Computed values

| Compound | Space group | Case | Functional | Remark | Result |
|---|---|---|---|---|---|
| Au3SeF2 | Immm, no. 71 | - | r²SCAN | - | lowest optical-branch frequency at the BZ center (negative for an imaginary mode) -42.22 cm-1 |
| MoNi | P21/m, no. 11 | - | EAM (force field) | - | lowest optical-branch frequency at the BZ center (negative for an imaginary mode) 72.98 cm-1 |
| V3W2 | R-3m, no. 166 | - | r²SCAN | - | V/N 14 A^3/atom |
| Sc2ZrN | Immm, no. 71 | - | GGA-PBEsol | - | ΔE_f -1.0 eV/atom |
| Ca2BeSbBi | Cmc21, no. 36 | - | HSE | - | theoretical smallest direct gap 1.145 eV |
| Ta2NbSe6H3 | Cm, no. 8 | - | r2SCAN+rVV10 | doubtful: it includes the strain energy of another functional's geometry | E_mix (ref. TaSe2H and NbSe2H, both R3m) -0.634 meV/atom |
| MgAg2SnS4 | I-42m, no. 121 | - | vdW-DF3-opt1 | - | ΔE_f -0.6 eV/atom |
| WAl3 | Pm-3m, no. 221 | - | WC | - | mean density of states in a window of roughly ±0.2 eV centred on E_F 0.767 states/eV per atom; ⟨v_F⟩ 4.122 10⁵ m/s |
| CdInGaSe2Te2 | C2, no. 5 | under 4 GPa | HSE | - | theoretical smallest direct gap 1.908 eV |
| YSc2InN4 | I4/mmm, no. 139 | - | GGA-PBEsol | - | ΔE_f -1.4 eV/atom |
| Hg2Mg4SeTe5 | P3m1 | - | GGA-PBEsol | without LO-TO splitting | highest phonon wavenumber at q = 0 (without LO–TO splitting) 293 cm-1 |
| TaTiMn4 | F-43m, no. 216 | - | LDA | - | mean density of states in a window of roughly ±0.2 eV centred on E_F 1.683 states/eV per atom; max. atomic spin moment m_s 0.000 μB |
| hafnium titanate | I41md, no. 109 | +3.6% strain along [001], no Poisson relaxation | DD-PBE0+SOC | - | theoretical smallest direct gap 4.076 eV |
| IrPS | P213, no. 198 | +2.4% [001] uniaxial strain | SevenNet-0 (machine-learned potential) | - | lowest optical-branch frequency at the BZ center (negative for an imaginary mode) 72.42 cm-1 |
| Sr2OsRuFe2Si4 | C222, no. 21 | - | HSE | not the ground state | ΔE_f -0.4 eV/atom |
| Zr4S2Te5Se | P1 | - | rVV10 | doubtful: it relaxed to a cell whose proportions differ from the given one's by over 8% | mean density of states in a window of roughly ±0.4 eV centred on E_F 0.243 states/eV per atom; E_mix (ref. Zr2SSe3 and Zr2STe3, both Cm) 0.457 meV/atom |